{"compound": "CdCs₂GeS₃O", "space_group": "P1", "method": "MACE-MPA-0 (machine-learned potential)", "remark": "doubtful: the cell and its end members may not have kept one structure", "Cs₂CdGeO₄–Cs₂CdGeS₄ mixing energy (I-4 endmembers as reference) [meV per atom]": 21.64}